Simulation summary

RPBE//rev-vdW-DF2 predicts that the reaction Ru(Cp)* → Ru(cyclo[CCHCHCHCH])* + H* on Ru(0001) precovered with 3.9 N per nm² (1.02 nm² cell) (remark: this method puts whole depositions too far uphill; the layer rearranges into a higher form than its reference, and a lower one may exist; the search may have missed a lower arrangement of the layer) has a ΔE of reaction with adsorbates at infinite separation of 1.03 eV.